First-principles data

rSCAN gives CdZn₃S₂Te₂ (Cmm2, orthorhombic) (+2% biaxial strain in the (010) plane) a calculated smallest direct gap of 1.145 eV. r²SCAN gives In4GaAlN6 (Cm) (-2.4% uniaxial strain along [100]) a hole mass (harmonic mean over directions) of 0.308 m_e, an energy relative to the unstrained cell of 5.165 meV/atom and a uniaxial stress, positive in tension of -4.770 GPa. GGA-PBEsol predicts that TaBi₂SbO₁₀ (P4mm, tetragonal) has a volume of 20.8 Å³ per atom. MACE-MPA-0 (machine-learned potential) gives Ba₂TiTaO₆ (P4/mmm, tetragonal) (-1.5% biaxial strain in the (001) plane) a volume of 13.6 Å³ per atom. GGA-PBEsol gives ordered Sc₀.₅In₀.₅N (P4/mmm, tetragonal) (-2% uniaxial strain along [110]) a volume of 11.8 Å³ per atom. GGA-PBE gives La₃ScO₆ (R-3, rhombohedral) (-1% biaxial strain in the (11-20) plane) an energy relative to the unstrained cell of 2.065 meV/atom and a mean in-plane stress, positive in tension of -1.901 GPa. GFN1-xTB (tight binding) gives InAl3As4 (R3m) (+1.6% biaxial strain in the (0001) plane) a volume of 23.2 Å³ per atom. Experiment gives ZnSnSb2 (I-42d) a band gap of 0.4 eV (chalcopyrite, 298 K). HSE06 predicts that chalcopyrite ZnSnSb₂ has a calculated smallest direct gap of 0.463 eV. GGA-PBEsol gives AgCuTl₂S₄ (I-4, tetragonal) (remark: without LO-TO splitting) a highest zone-center phonon frequency of 286 cm⁻¹. As measured, SrSnO3 (Pnma) has an optical gap of 3.88 eV (298 K, direct allowed transition, undoped, UV-visible absorption). r²SCAN gives SrSnO₃ (Cmcm, orthorhombic) a calculated band gap of 3.09 eV. PET-MAD-S 1.6+D3(BJ) (machine-learned potential) gives Y4As2S3 (P-6m2) a formation energy of -1.95 eV per atom. GGA-PBE predicts that RhPt₂Ni (P3m1, trigonal) has a Drude plasma energy (along c) of 5.296 eV, a resistivity times mean free path, ρλ (mean over directions) of 5.067 10⁻¹⁶ Ω m², a resistivity times mean free path, ρλ (in the basal plane) of 4.570 10⁻¹⁶ Ω m² and a resistivity times mean free path, ρλ (along c) of 6.473 10⁻¹⁶ Ω m². SCAN gives anti-CdI2-type Ti₂O (-1.5% biaxial strain in the (0001) plane) a density of states within about 0.2 eV of the Fermi level of 0.337 states/eV per atom. GGA-PBE gives In₇P₆As (Imm2, orthorhombic) (-1.5% uniaxial strain along [001], other dimensions held) a calculated band gap of 0.32 eV. GGA-PBEsol gives Y₂Sc₅InN₈ (P4/mmm, tetragonal) a lowest optical phonon at the zone centre (negative if imaginary) of 40.95 cm⁻¹. PBE+D3(BJ) gives ordered Hf₀.₂₅Zr₀.₇₅Se₂ (P-3m1, trigonal) (+1.5% biaxial strain in the (0001) plane) a strain normal to the (0001) plane of -0.608 %.